First-principles data

## Ag<sub>8</sub>SF<sub>6</sub> [R-3]
HSE06 hybrid DFT results
theoretical band-gap energy: 1.20 eV